DFT results

Task: estimate the r2SCAN+rVV10 result for Tl2CdSnTe4 [No. 121].
Answer: minimum anti-site pair energy 0.42 eV

Task: estimate the r2SCAN+rVV10 result for Cu3MnTe4 [No. 215].
Answer: minimum anti-site pair energy 0.43 eV

Task: estimate the r²SCAN result for VMn2B4 [Immm].
Answer: minimum anti-site pair energy 1.48 eV

Task: estimate the r2SCAN+rVV10 result for ZnAs2 [No. 98] (elements: metals).
Answer: minimum anti-site pair energy 2.62 eV

Task: estimate the r²SCAN result for BiCuS [Pnma].
Answer: minimum anti-site pair energy 0.96 eV

Task: estimate the r²SCAN result for Mn3Fe2Ge3 [No. 193].
Answer: minimum anti-site pair energy 0.34 eV

Task: estimate the r²SCAN result for C54 TiSi2 [No. 70] (elements: metals).
Answer: minimum anti-site pair energy 4.03 eV

Task: estimate the r²SCAN result for B20 RhGe [P213].
Answer: minimum anti-site pair energy 2.74 eV